First-principles data

[r2SCAN meta-GGA] amorphous InGaZnO4 (cooled at 3 K/ps), Ga atom (bonded to 4 O; 3.12 Å from the defect) at an O vacancy holding one H (charge +1; as H on metal; the missing O was bonded to 2 In and 1 Zn; nearest metals Zn at 2.1 Å, In at 2.1 Å, In at 2.1 Å, Ga at 3.0 Å and Zn at 3.5 Å) (remark: such values missed their lab check; a learned potential made the glass): C_Q(⁷¹Ga) = -20.7 MHz, η_Q = 0.26